Calculated properties

RhNb4 (R-3m, no. 166) was studied in GGA-PBEsol, where its elastic stiffness c33 equals 307.0 GPa, its elastic stiffness c44 equals 82.08 GPa, its direction-averaged ω_p equals 5.134 eV, its in-plane Drude plasma frequency equals 4.938 eV, its ρ_0λ averaged over transport directions equals 9.136 10⁻¹⁶ Ω m² and its ρ_0λ within the basal plane equals 9.489 10⁻¹⁶ Ω m².

Within WC, InAuTi (F-43m, no. 216) ((001) biaxial strain, ε = +3%) is found to have a calculated energy band gap of 0.3 eV.

Within r²SCAN, VTiGe2Si2 (C2, no. 5) is found to have a volume of 14 Å^3/atom.

Within PET-MAD-S 1.6 (machine-learned potential), ZnHg4SSe4 (Imm2) is found to have an enthalpy of formation of -0.4 eV/atom.